Calculated properties

orthorhombic La$_{2}$YSbAs (Pmc2$_{1}$) by PET-MAD-S 1.6 (machine-learned potential) => G$_{H}$ 34.42 GPa, Young's modulus (Voigt–Reuss–Hill average) 86.52 GPa, Voigt-Reuss-Hill Poisson ratio ν$_{VRH}$ 0.257, polycrystalline longitudinal sound velocity 4.075 km/s, polycrystalline transverse sound velocity 2.332 km/s, elastic-constant Debye temperature T$_{D}$ 249.5 K
orthorhombic Hf$_{4}$C$_{3}$O (Cmmm) by MACE-MPA-0 (machine-learned potential) => G$_{H}$ 167.9 GPa, Young's modulus (Voigt–Reuss–Hill average) 416.1 GPa, Voigt-Reuss-Hill Poisson ratio ν$_{VRH}$ 0.239, polycrystalline longitudinal sound velocity 6.147 km/s, polycrystalline transverse sound velocity 3.599 km/s, elastic-constant Debye temperature T$_{D}$ 515.1 K
Ga5Al2P5Sb2 (R3m) by MACE-MPA-0 (machine-learned potential) => G$_{H}$ 33.40 GPa, Young's modulus (Voigt–Reuss–Hill average) 86.27 GPa, stiffness matrix element C11 114.8 GPa, stiffness matrix element C12 45.21 GPa, stiffness matrix element C13 41.80 GPa, stiffness matrix element C33 134.7 GPa
trigonal Mg$_{2}$SiS$_{4}$ (P$\bar{3}$m1), uniaxial strain ε = -1% along [11$\bar{2}$0] by DFT (LDA) => calculated band-gap energy 2.06 eV
monoclinic Sc$_{2}$TaNbO$_{8}$ (P2) by SevenNet-l3i5 (machine-learned potential) => lowest Γ-point phonon frequency excluding acoustic modes (imaginary reported as negative) 115.7 cm-1
AlB2-type ZrB$_{2}$ by DFT-r2SCAN => lattice parameter a 3.167 Å, lattice parameter c 3.552 Å, theoretical density 6.073 g cm⁻³, nearest-neighbor distance averaged over all atoms 2.069 Å, minimum distance from B to its nearest neighbors 1.828 Å, longest center-to-vertex distance in the B coordination polyhedron 1.828 Å; vs measured: a = 3.167, c = 3.529 Å, density 6.11 g/cm³ (theoretical density)
cubic VCo$_{3}$ (Pm$\bar{3}$m), +2% (111) biaxial strain by DFT-r2SCAN => DOS within ~0.2 eV of E$_{F}$ 0.699 states/eV per atom, average electron speed at the Fermi level 2.955 10⁵ m/s, strain energy per atom 15.49 meV atom⁻¹, avg. in-plane stress (+ = tension) 11.29 GPa
orthorhombic CoGe$_{2}$ (Cmce), uniaxial strain ε = -1% along [100] by DFT-r2SCAN => longest center-to-vertex distance in the Co coordination polyhedron 2.505 Å, mean transverse strain ε$_{trans}$ 0.265 %